First-principles data

Q: What does HSE06 give for Be1 O5 Sm2 Sr1 (Pmc2₁, no. 26)?
A: The volume is 12.3 Å³ per atom.